When Li_Ni substitutional defect in amorphous Ni50Ta50 (site-averaged) is calculated with PBEsol on r²SCAN geometries (remark: not checked against measurements; a learned potential made the glass; only 2 sites gave a value; sites were chosen for an easy hop of the host's atom), the binding energy to a neighboring Ni vacancy (positive = attractive) is -0.22 eV.